Computed values

Ti2NbPd [No. 123], (110) face, slab thickness = 6.7 Å by r2SCAN => calculated electronic band gap 0.00 eV
Pt4Ag [No. 12] by HSE06 => calculated electronic band gap 0.00 eV
Ga2AlP2Sb [Cm], (010) surface, 6.0 Å film by PBEsol+D3(BJ) => calculated electronic band gap 0.27 eV
lead dioxide (PbO2) [No. 87] by rev-vdW-DF2 => calculated electronic band gap 0.35 eV [experiment: PbO2 (β, P42/mnm): optical gap 1.7 eV]